DFT results

transition-state theory on HSE06-D3(BJ)//r2SCAN+rVV10 run on amorphous HfO2 surface bearing 6.7 OH groups per nm², trichloro(cyclopentadienyl)hafnium adsorbed on a full inhibitor layer of aniline (bound by aniline + OH* → C6H6N* + H2O; 4.2 per nm²), less one molecule per cell,, cell footprint 1.19 nm² (remark: not checked against measurements; one patch of a glass that a learned potential made; with estimated vibrations) finished: k_B T² d ln k_des/dT for molecular desorption at 250 °C = 0.81 eV, log10 k_des (k_des in s⁻¹) for desorption of the intact molecule at 150 °C = 8.0, log10 k_des (k_des in s⁻¹) for desorption of the intact molecule at 250 °C = 9.9, log10 k_des (k_des in s⁻¹) for desorption of the intact molecule at 350 °C = 11.2